DFT results

Hg<sub>3</sub>SeTe<sub>2</sub> (P3m1) by PBEsol → lattice constant a 4.521 Å, lattice constant c 11.06 Å, density 7.938 g/cm³, mean distance to the nearest neighbour 2.739 Å, shortest distance between two atoms 2.659 Å